## Hg₂PoTe (P4/mmm), +1% [110] uniaxial strain
DFT-HSE06 results
V/N: 29.3 Å^3/atom

## PdTaF6 (Fm-3m)
DFT-PBEsol results
V/N: 19.5 Å^3/atom